First-principles data

[PBEsol on HSE06 geometries] monoclinic hafnia (P21/c, monoclinic), titanium substituting for hafnium complexed with a nitrogen interstitial (Ti_Hf–N_i), charge state 0, total spin 1/2, approximate point group C1 (remark: this charge is never the stable one): net unpaired spin on all hafnium atoms combined = 0.04 electrons, net unpaired spin on all nitrogen atoms combined = 0.49 electrons, net unpaired spin on all oxygen atoms combined = 0.50 electrons, net unpaired spin on all titanium atoms combined = -0.03 electrons